* trigonal Rb$_3$NaW$_2$O$_8$ (P$\bar{3}$m1, trigonal), Se$_{\mathrm{O}}$ center (2-fold site), site fraction 1/24: OFR2 calculated maximum bandgap in the neighbourhood of the Fermi energy 3.844 eV, calculated electronic gap between occupied and empty levels 3.844 eV